Computed values

Within r2SCAN, Mo₃V₅ (P4/mmm) is found to have a volume of 14.0 Å³ per atom.
ZrRb₂Cl₆ (R-3) was studied in r2SCAN (remark: doubtful: it includes the strain energy of another functional's geometry), where its enthalpy of formation equals -2.29 eV atom⁻¹.
Pb₂Mn (I4/mcm) was studied in HSE06 (remark: without LO-TO splitting), where its highest-frequency Γ mode without LO–TO splitting equals 172 cm-1.
Within PBEsol, PtNiV₆ (Pm-3) (on the lattice of Ta6NiPt) (remark: without LO-TO splitting) is found to have a highest-frequency Γ mode without LO–TO splitting of 176 cm-1.